First-principles data

At the r2SCAN level, TaTcSb (F-43m) shows a volume of 20.0 Å³ per atom. At the linear response in PBEsol level, BaAu intermetallic (Pnma) shows an electron-phonon coupling λ of 0.33. According to phonons alone in r2SCAN, at 300 K, TiTaC2 (titanium tantalum carbide) (R-3m) has a mean free path of electrons at 300 K in r2SCAN of 6.4 nm. According to r2SCAN, Ra2BaPt2 (R-3m) has an energy of formation of -0.69 eV per atom. At the r2SCAN, for the best-conducting or the mean polarisation level, Y4PtZn3 intermetallic (Im-3m) shows an energy of the lowest plasmon for the best-conducting or the mean polarisation of 12.80 eV. According to PBEsol with the coupling to phonons, K2Pb7 intermetallic (P-3m1) has a Sommerfeld coefficient γ of 25.84 mJ/(mol K²). According to r2SCAN, Zr2ReAg intermetallic (P4/mmm) has a net moment of 0.00 μB per atom. At the derived from a calculation of effective masses (r2SCAN on HSE06+D3's structure, without spin-orbit coupling) level, Te2IBr (C2/m) shows a contrast between the electrons' and the holes' directions in r2SCAN of 22.0. At the r2SCAN level, Pt2Be intermetallic (I4/mmm) shows a resistivity at 300 K of a square wire 8 nm wide in r2SCAN of 9.5 μΩ cm. At the HSE06 level, InCrF4 (indium chromium fluoride) (P4/mmm) shows a calculated least direct gap of 3.99 eV. According to r2SCAN+rVV10, SrPdTl2 (Cmcm) has a density of 9.93 g/cm³, an energy above competing phases of -29 meV/atom, a cohesive energy of 3.27 eV/atom and a states at Fermi level of 0.50 per eV per atom. At the r2SCAN+rVV10 level, Zn4SbPI2 (I-4) shows a volume of 27.8 Å³ per atom.